Calculated properties

Mo₂SSe₂Te (Cm), 2D sheet, 2 ML by r²SCAN+rVV10 -> calculated E_g (direct) 1.352 eV